DFT results

According to PBEsol, HfMoCN (P3m1) (-2% biaxial strain in the (0001) plane) has a volume of 11 A^3/atom.

According to r2SCANh, greenockite (cadmium sulfide) has a theoretical energy band gap of 2.2 eV. As measured, it has a band gap of 2.4 eV (bulk).

At the PBE level, TaIr3O8 (Cmmm) (-2.25% uniaxial strain along [001]) shows a unit-cell parameter a of 6.579 angstrom, a b-axis lattice constant of 6.688 angstrom, a unit-cell edge length c of 6.149 angstrom, a calculated density of 10.87 g/cm^3, a mean NN distance of 1.996 angstrom and a minimum first-shell coordination distance d_min of Ir of 1.993 angstrom.

According to PBEsol, gallium lutetium oxide (GaLuO3) (R3c) has a lowest ω_opt(Γ) (< 0 if imaginary) of 123.0 cm⁻¹, an orientationally averaged electronic relative permittivity εr,∞ of 4.494, a n∞ (orientational average) of 2.120 and a birefringence (ne − no) of -0.046.